DFT results

We ran r²SCAN on LaThBeSi₃ (space group No. 20) and found that its ρ_ph(300 K) along the best-conducting direction (r2SCAN) is 26.17 micro-ohm cm.